Calculated properties

1. CH$_3$CH$_2$OH* → CH$_3$CH$_2$O* + H* on Rh(111) with 2.5 Me-amd per nm², 1.57 nm² cell, Me-amd: N,N'-dimethylacetamidinate: r²SCAN+rVV10//rev-vdW-DF2 (remark: the same calculation in rev-vdW-DF2 missed its lab check on clean surfaces' barriers; the slab's lower magnetic state isn't used; it binds differently on the clean surface; the clean surface's cell may differ in width) ΔE$_a$,app (covered − clean), with gas-phase reference states -0.15 eV
2. reaction Ir(MeCp)(cod)* → Ir(cyclo[CCH2CH2CHCHCH2CH2CH])(MeCp)* + H* on Ir(111) precovered with 3.7 NH per nm², 1.61 nm² cell, cod: 1,5-cyclooctadiene: r²SCAN+rVV10//rev-vdW-DF2 (remark: the same calculation in rev-vdW-DF2 missed its lab check on clean surfaces' barriers; the layer has a lower arrangement that the search missed; the search may have missed a lower arrangement of the layer; it binds differently on the clean surface; the clean surface's value is doubtful) ΔE$_a$,app (covered − clean), with gas-phase reference states 1.14 eV
3. reaction Ru(dmbd)(CO)3* → Ru(dmbd)(CO)2* + CO* on Ru(10-15) precovered with 11.8 H per nm², 1.69 nm² cell, dmbd: 2,3-dimethylbutadiene: RPBE//rev-vdW-DF2 (remark: the clean surface was searched harder than the layer; it binds differently on the clean surface) ΔE$_a$,app (covered − clean), with gas-phase reference states 2.22 eV
4. Ni(CH$_2$CHCH$_2$)$_2$* dissociation into Ni(CH$_2$CHCH$_2$)(CH$_2$CCH$_2$)* and H* on Si-terminated NiSi$_2$(111) with 15.6 preadsorbed Ni atoms per nm², 1.15 nm² surface supercell: RPBE//rev-vdW-DF2 (remark: it binds differently on the clean surface) ΔE$_a$,app (covered − clean), with gas-phase reference states 0.45 eV